DFT results

the reaction CH3OH* + Cl* → CH3O* + HCl* on Ru(0001) precovered with 5.9 Cl per nm², 1.02 nm² cell
functional: harmonic transition-state theory on optB88-vdW//rev-vdW-DF2
remark: the same calculation in rev-vdW-DF2 missed its lab check on clean surfaces' barriers; the saddle has no imaginary mode on a rigid slab; the barrier may be too low, as DFT didn't follow the whole path; DFT didn't follow the whole path; the saddle is mainly another motion than the bond's breaking
log10 k_fwd (s⁻¹ per site, unit coverages) at 200 °C: -4.6
log10 k_fwd (s⁻¹ per site, unit coverages) at 300 °C: -1.6
log10 k_fwd (s⁻¹ per site, unit coverages) at 400 °C: 0.4
log10 of the site-normalized backward rate constant in s⁻¹ at unit coverages, 300 °C: 6.5

the reaction HCOOH* → HCOO* + H* on Ir(111) precovered with 2.5 Me-amd per nm², 1.61 nm² cell, Me-amd: N,N'-dimethylacetamidinate
functional: harmonic transition-state theory on r²SCAN+rVV10//rev-vdW-DF2
remark: the same calculation in rev-vdW-DF2 missed its lab check on clean surfaces' barriers; the barrier may be too high, as the path starts above the reactants' lowest state
log10 of the rate constant of the forward reaction in s⁻¹ at 200 °C: 9.7
log10 of the rate constant of the forward reaction in s⁻¹ at 300 °C: 10.0
log10 of the rate constant of the forward reaction in s⁻¹ at 400 °C: 10.2
log10 of the site-normalized backward rate constant in s⁻¹ at unit coverages, 300 °C: 4.6

reaction Al(CH3CH(CH2)CH3)(acac)* → Al(CH3CH(CH2)CH3)* + acac* on Al-terminated Ni2Al3(10-11), acac: acetylacetonate
functional: harmonic transition-state theory on optB88-vdW//rev-vdW-DF2
remark: the same calculation in rev-vdW-DF2 missed its lab check on barriers
log10 of the rate constant of the forward reaction in s⁻¹ at 200 °C: -2.0
log10 of the rate constant of the forward reaction in s⁻¹ at 300 °C: 0.8
log10 of the rate constant of the forward reaction in s⁻¹ at 400 °C: 2.8
log10 of the site-normalized backward rate constant in s⁻¹ at unit coverages, 300 °C: 2.8

MoSi₂(110) surface step SiIOH(a) → SiOH(a) + I(a) (tetragonal phase, Mo/Si-terminated)
functional: harmonic transition-state theory on r²SCAN+rVV10//rev-vdW-DF2
remark: the same calculation in rev-vdW-DF2 missed its lab check on barriers; the saddle has no imaginary mode on a rigid slab
log10 of the rate constant of the forward reaction in s⁻¹ at 200 °C: 12.4
log10 of the rate constant of the forward reaction in s⁻¹ at 300 °C: 12.4
log10 of the rate constant of the forward reaction in s⁻¹ at 400 °C: 12.4
log10 of the site-normalized backward rate constant in s⁻¹ at unit coverages, 300 °C: 10.3

decomposition of adsorbed Ta(CH₃O)₄(NH) to adsorbed Ta(CH₃O)₄N and adsorbed H on the nitrogen-terminated (101̄1) face of ε-TaN
functional: harmonic transition-state theory on optB88-vdW//rev-vdW-DF2
remark: the same calculation in rev-vdW-DF2 missed its lab check on barriers
log10 of the rate constant of the forward reaction in s⁻¹ at 200 °C: 4.9
log10 of the rate constant of the forward reaction in s⁻¹ at 300 °C: 6.4
log10 of the rate constant of the forward reaction in s⁻¹ at 400 °C: 7.5
log10 of the site-normalized backward rate constant in s⁻¹ at unit coverages, 300 °C: -2.8

the reaction SiBrI3* → SiI3* + Br* on Si-terminated Mo5Si3(110)
functional: harmonic transition-state theory on rev-vdW-DF2
remark: this method missed its lab check on barriers
log10 of the rate constant of the forward reaction in s⁻¹ at 200 °C: 8.6
log10 of the rate constant of the forward reaction in s⁻¹ at 300 °C: 9.3
log10 of the rate constant of the forward reaction in s⁻¹ at 400 °C: 9.8
log10 of the site-normalized backward rate constant in s⁻¹ at unit coverages, 300 °C: 5.2
log10 of the reaction probability per incident gas molecule at 300 °C: 0.0

dissociative loss of Cl from Al(N(CH₃)₂)2Cl* to Al(N(CH₃)₂)2* + Cl* on Al/Cu-terminated η2-CuAl(001), with b < c < a
functional: harmonic transition-state theory on RPBE//rev-vdW-DF2
log10 of the rate constant of the forward reaction in s⁻¹ at 200 °C: 3.7
log10 of the rate constant of the forward reaction in s⁻¹ at 300 °C: 5.4
log10 of the rate constant of the forward reaction in s⁻¹ at 400 °C: 6.6
log10 of the site-normalized backward rate constant in s⁻¹ at unit coverages, 300 °C: 5.6
log10 of the reaction probability per incident gas molecule at 300 °C: -1.4

*Hf(NH)I₂ + *H → *Hf(NH)I + *HI on the mixed Hf/N-terminated HfN(100) surface
functional: harmonic transition-state theory on optB88-vdW//rev-vdW-DF2
remark: the same calculation in rev-vdW-DF2 missed its lab check on barriers; a lower minimum lies just before the saddle; the saddle is mainly another motion than the bond's breaking; a reactant or product has no intact minimum
log10 k_fwd (s⁻¹ per site, unit coverages) at 200 °C: -18.1
log10 k_fwd (s⁻¹ per site, unit coverages) at 300 °C: -12.5
log10 k_fwd (s⁻¹ per site, unit coverages) at 400 °C: -8.5

on Rh(100), the step Rh(cyclo-CCHCHCHCH)(CO)₂(a) → Rh(CO)₂(a) + cyclo-CCHCHCHCH(a)
functional: harmonic transition-state theory on rev-vdW-DF2
remark: this method missed its lab check on barriers; an adsorbate's ring lies on the surface, and has nearly left its metal
log10 of the rate constant of the forward reaction in s⁻¹ at 200 °C: 5.6
log10 of the rate constant of the forward reaction in s⁻¹ at 300 °C: 6.9
log10 of the rate constant of the forward reaction in s⁻¹ at 400 °C: 7.7

HCN(ads) → CH(ads) + N(ads) on the Pt(111) surface
functional: harmonic transition-state theory on rev-vdW-DF2
remark: this method missed its lab check on barriers
log10 of the rate constant of the forward reaction in s⁻¹ at 200 °C: -2.0
log10 of the rate constant of the forward reaction in s⁻¹ at 300 °C: 0.6
log10 of the rate constant of the forward reaction in s⁻¹ at 400 °C: 2.4
log10 of the site-normalized backward rate constant in s⁻¹ at unit coverages, 300 °C: -3.3
log10 of the reaction probability per incident gas molecule at 300 °C: -6.5

reaction WCl₆* → WCl₅* + Cl* on Si-terminated tetragonal WSi₂(112) precovered with 4.8 CH₃ per nm², cell cross-section 1.24 nm^2
functional: harmonic transition-state theory on optB88-vdW//rev-vdW-DF2
remark: the same calculation in rev-vdW-DF2 missed its lab check on clean surfaces' barriers; includes a transfer of charge that depends on the cell, and is probably overstated; the barrier may be too high, as the path starts above the reactants' lowest state; the layer rearranges into a higher form than its reference, and a lower one may exist
log10 of the rate constant of the forward reaction in s⁻¹ at 200 °C: 5.9
log10 of the rate constant of the forward reaction in s⁻¹ at 300 °C: 7.1
log10 of the rate constant of the forward reaction in s⁻¹ at 400 °C: 7.9

reaction AlH(MeCp)* → AlH* + (MeCp)* on Al-terminated D023-ZrAl3(110)
functional: harmonic transition-state theory on r²SCAN+rVV10//rev-vdW-DF2
remark: the same calculation in rev-vdW-DF2 missed its lab check on barriers
log10 of the rate constant of the forward reaction in s⁻¹ at 200 °C: 6.7
log10 of the rate constant of the forward reaction in s⁻¹ at 300 °C: 7.8
log10 of the rate constant of the forward reaction in s⁻¹ at 400 °C: 8.6
log10 of the site-normalized backward rate constant in s⁻¹ at unit coverages, 300 °C: 8.9

the reaction Al(CH3)3* → Al(CH3)2* + CH3* on Al-terminated RuAl(100) precovered with 1.9 chd per nm², 1.61 nm² cell, chd: 1,3-cyclohexadiene
functional: harmonic transition-state theory on optB88-vdW//rev-vdW-DF2
remark: the same calculation in rev-vdW-DF2 missed its lab check on clean surfaces' barriers
log10 of the rate constant of the forward reaction in s⁻¹ at 200 °C: 4.7
log10 of the rate constant of the forward reaction in s⁻¹ at 300 °C: 6.2
log10 of the rate constant of the forward reaction in s⁻¹ at 400 °C: 7.2
log10 of the reactive sticking coefficient at 300 °C, neglecting site blocking by the layer: -0.2

NH₂ dissociation to NH + H on Mo(321) with 14.4 preadsorbed NH per nm², cell cross-section 1.11 nm^2
functional: harmonic transition-state theory on optB88-vdW//rev-vdW-DF2
remark: the same calculation in rev-vdW-DF2 missed its lab check on clean surfaces' barriers; the barrier may be too high, as the path starts above the reactants' lowest state; the layer rearranges into a higher form than its reference, and a lower one may exist; the search may have missed a lower arrangement of the layer
log10 of the rate constant of the forward reaction in s⁻¹ at 200 °C: -4.6
log10 of the rate constant of the forward reaction in s⁻¹ at 300 °C: -1.5
log10 of the rate constant of the forward reaction in s⁻¹ at 400 °C: 0.6
log10 of the site-normalized backward rate constant in s⁻¹ at unit coverages, 300 °C: -1.6

SiH₃Cl* → SiH₃* + Cl* on NiSi(111) (Ni/Si-terminated) with 1.9 nm⁻² of preadsorbed acetylacetonate, 1.54 nm² cell, acac: acetylacetonate
functional: harmonic transition-state theory on r²SCAN+rVV10//rev-vdW-DF2
remark: the same calculation in rev-vdW-DF2 missed its lab check on clean surfaces' barriers; getting through the layer probably has a higher barrier
log10 of the rate constant of the forward reaction in s⁻¹ at 200 °C: 10.9
log10 of the rate constant of the forward reaction in s⁻¹ at 300 °C: 10.9
log10 of the rate constant of the forward reaction in s⁻¹ at 400 °C: 11.0
log10 of the site-normalized backward rate constant in s⁻¹ at unit coverages, 300 °C: 0.1
log10 of the reactive sticking coefficient at 300 °C, neglecting site blocking by the layer: -0.7

reaction Si3H8* → SiH3SiH2* + SiH3* on Ru/Si-terminated CsCl-type RuSi(110) precovered with 7.2 Cl per nm², cell cross-section 0.97 nm^2
functional: harmonic transition-state theory on optB88-vdW//rev-vdW-DF2
remark: the same calculation in rev-vdW-DF2 missed its lab check on clean surfaces' barriers; the surface itself rearranges; the layer rearranges into a higher form than its reference, and a lower one may exist; it may split as it lands; only an estimate, as no saddle converged
log10 of the rate constant of the forward reaction in s⁻¹ at 200 °C: 4.9
log10 of the rate constant of the forward reaction in s⁻¹ at 300 °C: 6.3
log10 of the rate constant of the forward reaction in s⁻¹ at 400 °C: 7.2

breakup of surface-bound SiICH₃ into surface-bound SiCH₃ and I fragments on (021)-oriented, Si-terminated C49 TiSi₂ (crystal axes chosen so that a < c < b)
functional: harmonic transition-state theory on rev-vdW-DF2
remark: this method missed its lab check on barriers; only an estimate, as no saddle converged
log10 of the rate constant of the forward reaction in s⁻¹ at 200 °C: 11.4
log10 of the rate constant of the forward reaction in s⁻¹ at 300 °C: 11.6
log10 of the rate constant of the forward reaction in s⁻¹ at 400 °C: 11.8
log10 of the site-normalized backward rate constant in s⁻¹ at unit coverages, 300 °C: 4.6

breakup of surface-bound ScBr₂ into an adsorbed ScBr fragment and one bromine adatom on the scandium/silicon-terminated (010) face of ScSi (c the shortest axis, b the longest)
functional: harmonic transition-state theory on RPBE//rev-vdW-DF2
log10 of the rate constant of the forward reaction in s⁻¹ at 200 °C: 0.3
log10 of the rate constant of the forward reaction in s⁻¹ at 300 °C: 2.5
log10 of the rate constant of the forward reaction in s⁻¹ at 400 °C: 4.0
log10 of the site-normalized backward rate constant in s⁻¹ at unit coverages, 300 °C: 8.3

on Ni(111), the step Ni(CH₃N(CH₃)CH₂CHN(CH₃)CH₃)(a) → Ni(a) + CH₃N(CH₃)CH₂CHN(CH₃)CH₃(a)
functional: harmonic transition-state theory on optB88-vdW//rev-vdW-DF2
remark: the same calculation in rev-vdW-DF2 missed its lab check on barriers
log10 of the rate constant of the forward reaction in s⁻¹ at 200 °C: 1.0
log10 of the rate constant of the forward reaction in s⁻¹ at 300 °C: 2.8
log10 of the rate constant of the forward reaction in s⁻¹ at 400 °C: 4.0
log10 of the site-normalized backward rate constant in s⁻¹ at unit coverages, 300 °C: 7.4

cleavage of SiCl₄* into SiCl₃* + Cl* on a δ-Ni₂Si(100) slab (cell axes b < a < c) terminated by Ni and pre-covered by 13.4 Si per nm², cell cross-section 1.05 nm^2
functional: harmonic transition-state theory on optB88-vdW//rev-vdW-DF2
remark: the same calculation in rev-vdW-DF2 missed its lab check on clean surfaces' barriers; the saddle is mainly another motion than the bond's breaking
log10 of the rate constant of the forward reaction in s⁻¹ at 200 °C: 6.3
log10 of the rate constant of the forward reaction in s⁻¹ at 300 °C: 7.3
log10 of the rate constant of the forward reaction in s⁻¹ at 400 °C: 8.0
log10 of the reaction probability per incident gas molecule at 300 °C: -3.9

reaction AlI3* → AlI2* + I* on Al-terminated γ-TiAl(110) precovered with 17.5 F per nm², cell cross-section 1.37 nm^2
functional: harmonic transition-state theory on r²SCAN+rVV10//rev-vdW-DF2
remark: the same calculation in rev-vdW-DF2 missed its lab check on clean surfaces' barriers; the surface itself rearranges; the layer rearranges into a higher form than its reference, and a lower one may exist; it may split as it lands; the layer has a lower arrangement that the search missed; the layer rearranges into a lower form than its reference; the search may have missed a lower arrangement of the layer; may include a further rebuilding of the surface; the path may rise further; only an estimate, as no saddle converged; the slab's lower magnetic state isn't used; may be too fast, as any rise to the separated fragments isn't counted
log10 of the rate constant of the forward reaction in s⁻¹ at 200 °C: 9.2
log10 of the rate constant of the forward reaction in s⁻¹ at 300 °C: 9.7
log10 of the rate constant of the forward reaction in s⁻¹ at 400 °C: 10.0

dissociation of adsorbed SiH₂I₂ into SiH₂I* and I* on Si-terminated TaSi₂(101̄2) bearing 7.9 CH₃ per nm², cell cross-section 1.53 nm^2
functional: harmonic transition-state theory on optB88-vdW//rev-vdW-DF2
remark: the same calculation in rev-vdW-DF2 missed its lab check on clean surfaces' barriers; the surface itself rearranges; an adsorbed state may be short-lived; it may split as it lands; the layer has a lower arrangement that the search missed; a lower path, on which other bonds change too, may exist; the barrier may be too low, as DFT didn't follow the whole path
log10 of the rate constant of the forward reaction in s⁻¹ at 200 °C: -9.1
log10 of the rate constant of the forward reaction in s⁻¹ at 300 °C: -5.4
log10 of the rate constant of the forward reaction in s⁻¹ at 400 °C: -2.8

the reaction Rh(acac)3* → Rh(CH3C(O)CC(CH3)O)(acac)2* + H* on Al/Rh-terminated RhAl(110), acac: acetylacetonate
functional: harmonic transition-state theory on r²SCAN+rVV10//rev-vdW-DF2
remark: the same calculation in rev-vdW-DF2 missed its lab check on barriers; the barrier may be far too high, as the path may not begin at the reactant's lowest pose
log10 of the rate constant of the forward reaction in s⁻¹ at 200 °C: 0.8
log10 of the rate constant of the forward reaction in s⁻¹ at 300 °C: 3.0
log10 of the rate constant of the forward reaction in s⁻¹ at 400 °C: 4.6
log10 of the reaction probability per incident gas molecule at 300 °C: -1.4

reaction Ni(acac)2* → Ni(acac)* + acac* on Al-terminated NiAl(100), acac: acetylacetonate
functional: harmonic transition-state theory on optB88-vdW//rev-vdW-DF2
remark: the same calculation in rev-vdW-DF2 missed its lab check on barriers
log10 of the rate constant of the forward reaction in s⁻¹ at 200 °C: 9.4
log10 of the rate constant of the forward reaction in s⁻¹ at 300 °C: 10.0
log10 of the rate constant of the forward reaction in s⁻¹ at 400 °C: 10.4
log10 of the site-normalized backward rate constant in s⁻¹ at unit coverages, 300 °C: 2.0
log10 of the reaction probability per incident gas molecule at 300 °C: 0.0